DFT results

CdZnO2 [R3m]
functional: SevenNet-l3i5 (machine-learned potential)
C44: 19.55 GPa
ν (Hill average): 0.396
aggregate compressional wave velocity VP: 4.920 km s⁻¹
S-wave velocity of the polycrystalline material: 2.041 km s⁻¹
Debye temperature derived from elastic moduli: 281.0 K

MnS [Fm-3m, #225], neutral S-site vacancy, S-rich limit, 32-atom supercell
functional: LDA
remark: doubtful
defect formation energy: 1.72 eV

WSeTe [P63mc, #186]
functional: r²SCAN+D3(BJ)
hole effective mass (harmonic mean over directions): 0.931 m₀

OsPtO4 [Cmmm, #65], (010) slab, 9.7-Å-thick slab
functional: PBE
WF: 6.20 eV